[r2SCAN] Hf3SeS5 (space group R3): electron effective mass = 0.60 m_e
[HSE06] Ag5Sn (space group P-62m), +1% biaxial strain in the (0001) plane: volume = 19 Å³/atom
[r2SCAN] ordered PbGeS1.5Se0.5 (space group R-3m): computed band gap = 0.3 eV
[DD-r2SCANH] wurtzite aluminum nitride (space group P63mc), +1% uniaxial strain along [0001]: computed band gap = 6.7 eV [measured: unstrained AlN (2H, P63mc): band gap 6.2 eV (direct)]
[HSE06] Sn2PbS2I2 (space group C2/m): energy of mixing from Pb3S2I2 and Sn3S2I2 in the C2/m structure = -9.417 meV/atom
[HSEsol] Ti3Pt3Ge2Si (space group I-4m2): computed band gap = 1.6 eV
[PBEsol+D3(BJ)] KLaIn2I6 (space group R3) (remark: doubtful: it includes the strain energy of another functional's geometry): formation energy = -1.3 eV/atom
[PET-OMat-S (machine-learned potential)] Sc2Ni2Sn (space group Immm): formation energy = -0.6 eV/atom
[PBEsol] BaPt (space group R-3m) (remark: doubtful): density of states within about 0.2 eV of the Fermi level = 0.854 states/eV per atom, mean Fermi velocity = 2.415 10⁵ m/s, Drude plasma energy (mean over directions) = 2.071 eV, Drude plasma energy (along c) = 2.652 eV
[PBEsol] ordered RbTa0.5Nb0.5O3 (space group Imm2) (remark: without LO-TO splitting): highest zone-center phonon = 863 cm-1
[HSE06] AcAgOSe (space group P4/nmm), +0.5% biaxial strain in the (110) plane: computed band gap = 2.0 eV
[HSEsol] IrNi2GaB (space group P4/mmm): computed band gap = 0.0 eV